We ran DFT-HSE06 on a Mn-for-Zr substitution (Mn_Zr) in baddeleyite (ZrO2) (remark: this method missed its lab check) and found that its lowest stable charge is -2 e.

When an O atom (bonded to 2 In and 2 Ga at 1.85 to 2.38 Å) in amorphous oxide of In and Ga in the atomic ratio 3:1 (defect-free, quenched sample 4) is calculated with HSE06 on r2SCAN geometries (remark: such values missed their lab check; a learned potential made the glass), the quadrupole coupling C_Q of ¹⁷O is 3.18 MHz.

When hydroxylated wurtzite ZnO(0001) (5.6 bridging OH per nm²) with adsorbed WF6 (coverage 0.92 per nm², intact) is calculated with rev-vdW-DF2//r2SCAN+rVV10 (remark: not checked against measurements; the slab has an unscreened polarization field; a bond of the surface opens), the adsorption energy (negative if bound) is -2.66 eV.

When the etch step *MoOCl + *Cl → MoOCl2(g) (the Mo is an adatom, and takes Cl from the terrace) on Mo(110) with a terrace Cl density of 5.4 per nm² (1.12 nm² cell) is calculated with transition-state theory on RPBE//r2SCAN+rVV10 (remark: not checked against measurements; the products lie above the transition state), the log10 of the rate constant of crossing the barrier in s⁻¹ (25 °C) is 11.2 and the log10 of the rate constant of crossing the barrier in s⁻¹ (250 °C) is 12.0.

When the reaction Ge2H6(g) → GeH3* + GeH3* (dissociative adsorption; GeH3 goes to the Si atom and GeH3 to the Ge atom) at the two atoms of one dimer (bare Si and bare Ge) on otherwise H-terminated Si0.5Ge0.5(001)-(2×1), coherently strained to Si (−2.0% strain) (2.36 nm² cell) is calculated with HSE06-D3(BJ)//r2SCAN+rVV10 (remark: not checked against measurements; one random arrangement of the alloy; other bonds change too; the product isn't quite the equation's), the reaction energy (from the separated reactants to the product) is -1.17 eV.

We ran scalar-relativistic r2SCAN on a free pair of neutral cesium and tungsten atoms (lowest electronic state found, spin-unrestricted) and found that its expectation value of S² (0.4 Å apart) is 0.75, its expectation value of S² (0.45 Å apart) is 0.75, its expectation value of S² (0.5 Å apart) is 0.75, its expectation value of S² (0.6 Å apart) is 0.75, its expectation value of S² (0.7 Å apart) is 3.76 and its expectation value of S² (0.8 Å apart) is 0.76.

When a T-phase (P42/nmc) HfO2 (001) film with 6 layers of metal ions and vacuum on both sides (indexed on a 3.6 × 3.6 × 5.2 Å cell, with 2 NH3 taken up on each face per 25 Å² cell) is calculated with r2SCAN+rVV10 (remark: not checked against measurements; it may have no barrier to the lower form; only metastable), the mean bond length in cation layer 1 (counted from the surface, mean of both faces) is 2.101 Å, the mean bond length in cation layer 2 (counted from the surface, mean of both faces) is 2.120 Å and the mean bond length in cation layer 3 (counted from the surface, mean of both faces) is 2.131 Å.

When an O-for-P substitution (O_P) in zinc-blende BP in F-43m (charge -1, O relaxed off the site, no free-carrier scattering, 1e20 defects/cm³, 300 K, relaxation-time approximation) is calculated with PBEsol (partly with r2SCAN force constants) + T-matrix and Boltzmann transport (remark: the same calculation in r2SCAN missed its lab check on dopants that give free carriers; from a small supercell, whose images affect the defect strongly), the phonon frequency (below which 50% of the heat is carried) is 2.7 THz and the phonon mean free path (below which 50% of the heat is carried) is 820 nm.

We ran ωB97M-V/SMD//B3LYP-D4 with no outer waters on the aqueous [Ru(HSO4)(H2O)5]²⁺ ion (octahedral, doublet, ligand bound by 1 sulfuryl O, protonated at sulfuryl O; ligand, in any protonation state: sulfate) and found that its Wiberg bond order from Ru to the ligand's sulfuryl O is 0.46, its lowest Wiberg bond order from Ru to water is 0.34 and its highest Wiberg bond order from Ru to water is 0.42.

We ran DFT-r2SCAN on an O atom (bonded to 2 In and 2 Zn; 3.05 Å from the defect) at an O vacancy holding two H (charge +2; as one H on metal and a hydroxyl; the missing O was bonded to 2 In and 2 Zn; nearest metals Zn at 1.9 Å, In at 2.0 Å, In at 2.3 Å, Zn at 3.0 Å and Zn at 3.5 Å) in amorphous In-Zn oxide (In:Zn = 1:2) (remark: not checked against measurements; a learned potential made the glass; without the cell's charged background, about 0.2 eV higher per unit of positive charge; with the core hole its sign may differ) and found that its initial-state O 1s binding-energy shift (relative to its element's mean in the defect-free film) is 0.28 eV and its initial-state O 1s binding-energy shift (relative to the same atom without the defect) is 0.20 eV.

We ran r2SCAN+rVV10 on TMA on Si(110) whose top Si atoms each carry one H (coverage 0.80 per nm², intact) and found that its deformation energy of the surface is 0.02 eV, its deformation energy of the adsorbate is 0.06 eV, its interaction energy of the deformed adsorbate and surface is -0.53 eV and its nonlocal dispersion term of the adsorption energy is -0.26 eV.

We ran DFT-r2SCAN on an In atom (bonded to 6 O; 3.47 Å from the defect) at interstitial H (charge +1; as a hydroxyl; nearest metals Ga at 2.3 Å, Zn at 2.5 Å, Zn at 2.7 Å, In at 2.8 Å and In at 3.5 Å) in a-InGaZnO4 (cooling rate 270 K/ps) (remark: such values missed their lab check, which had only other elements; a learned potential made the glass; includes a lasting rearrangement of the glass) and found that its quadrupole coupling C_Q of ¹¹⁵In is 202 MHz and its field-gradient asymmetry η is 0.44.

We ran rev-vdW-DF2 on CH3CH(CH3)NC(CH3)NC(CH2)CH3* → CH3CH(CH3)NC(CH3)N* + CH3CCH2* on Al-terminated θ-CuAl2(001) (remark: this method missed its lab check) and found that its activation barrier from the adsorbed reactant is 0.97 eV.

We ran LAK on r2SCAN geometries on a Zn atom (with a share of the trapped electrons; neighbours O at 1.87, 2.00 and 2.49 Å; nearest metal Zn at 2.48 Å; 1.58 Å from the defect) at an O vacancy holding one H (charge -1; as H on metal; the missing O was bonded to 1 In, 1 Ga and 2 Zn; nearest metals Zn at 1.6 Å, In at 1.6 Å, Zn at 2.1 Å, Zn at 2.4 Å and Ga at 2.9 Å) in a-InGaZnO (In:Ga:Zn = 1:1:4) (remark: such values missed their lab check; a learned potential made the glass; it may ionize in a larger cell; metals trap two of the electrons, and in HSE06 such forms are almost never as stable as charge +1) and found that its quadrupole coupling C_Q of ⁶⁷Zn is 40.4 MHz and its field-gradient asymmetry η is 0.50.

When a surface Ru atom (bonded to H, 6 Al and 4 Ru, and to 2 C of the adsorbate; 0.2 Å above the adsorbate-free surface's top heavy atom) beside reacted ZnEt2 (split into C2H5Zn (on Ru) and C2H5 (on Ru)) on pristine RuAl (110) facet (coverage 1.00 per nm²) is calculated with r2SCAN ΔSCF on r2SCAN+rVV10 geometries (remark: its lab check passed, but had no case like this; its calibration, in a metal, may not carry over; other products may be lower), the core-level Ru 3d5/2 binding energy (from the Fermi level, calibrated to one measured line) is 279.15 eV.

When interstitial Si in β-Si3N4 in P63/m (net spin 0 μB at charge +2 and 1 μB at charge +1) is calculated with HISS, the mass-weighted displacement ΔQ between the charge states (+2/+1) is 2.68 amu^½ Å and the largest displacement of an atom between the charge states (+2/+1) is 0.42 Å.